DFT results

According to r2SCAN+rVV10 on rev-vdW-DF2 geometries, an ordered monolayer of the carboxylic acid C11H5F17O2 (R-COOH → RCOO* + ½ H2, R = 1H,1H,2H,2H-perfluorodecyl) on bare Al(111) surface (surface density 2.42 molecules per nm², 1 in each cell) (remark: not checked against measurements; a thicker slab binds a little more weakly) has a reaction energy per molecule (from the uncoated surface and the gas, negative if favourable) of -2.51 eV.

At the BEEF-vdW on rev-vdW-DF2 geometries level, an ordered monolayer of the alkyne C10H18 (R-C≡CH → RCC* + ½ H2, R = octyl) on bare Ta(110) surface (surface density 3.72 molecules per nm², 2 in each cell) (remark: not checked against measurements) shows a reaction energy per molecule (from the uncoated surface and the gas, negative if favourable) of -4.09 eV and a work function of the uncoated surface of 5.01 eV.

At the optB88-vdW on rev-vdW-DF2 geometries level, an ordered monolayer of the carboxylic acid C13H10O2 (R-COOH → RCOO* + ½ H2, R = biphenyl-4-yl) on bare (110)-oriented RuAl surface (surface density 3.99 molecules per nm², 2 in each cell) (remark: not checked against measurements; r2SCAN+rVV10's magnetism here may be an artefact) shows a reaction energy per molecule (from the uncoated surface and the gas, negative if favourable) of -2.29 eV.

According to optB88-vdW on rev-vdW-DF2 geometries, an ordered monolayer of the amine C18H39N (R-NH2 → RNH2*, R = octadecyl) on pristine (110) surface of rutile SnO2 (surface density 3.11 molecules per nm², 2 in each cell) (remark: not checked against measurements; sensitive to the slab's thickness) has a reaction energy per molecule (from the uncoated surface and the gas, negative if favourable) of -3.89 eV.